First-principles data

| Compound | Space group | Functional | Remark | Result |
|---|---|---|---|---|
| NaGeNO | Pmmn, No. 59 | HSE06 | - | lowest optical phonon at the zone centre (negative if imaginary) -257.6 cm⁻¹ |
| CoAuK2O4 | Pm, No. 6 | LDA | doubtful: it includes the strain energy of another functional's geometry | energy of formation -1.28 eV/atom |
| Zn2Si | P-3m1, No. 164 | MACE-MPA-0 (machine-learned potential) | doubtful: it relaxed to a cell whose proportions differ from the given one's by over 8% | elastic constant C11 124.2 GPa; elastic constant C12 76.59 GPa; elastic constant C13 53.92 GPa; elastic constant C33 96.77 GPa; elastic constant C44 2.11 GPa |
| Ir2TaMg | Pmmm, No. 47 | LDA | - | energy of formation -0.52 eV/atom |